RPBE run on silicon(IV) selenide (SiSe2) (I-42d) finished: hole mass (harmonic mean over directions) = 1.089 m_e
PET-OMAD-S (machine-learned potential) run on GaAlSb2 (P-4m2) finished: energy of formation = -0.12 eV/atom
PBEsol+D3(BJ) run on indium(II) sulfide (InS) (P6_3mc) finished: hole mass (harmonic mean over directions) = 0.216 m_e
PET-OMAD-S (machine-learned potential) run on Ga3AlBi4 (R3m) finished: elastic constant C44 = 14.57 GPa